Simulation summary

Task: estimate the DFT (PBEsol) result for NiAl₂ [P3̄m1].
Answer: density of states within about 0.2 eV of the Fermi level 0.385 states/eV per atom and mean Fermi velocity 6.346 10⁵ m/s

Task: estimate the DFT (PBE) result for MnNiCo2 [P4mm].
Answer: net magnetic moment 0.99 μB per atom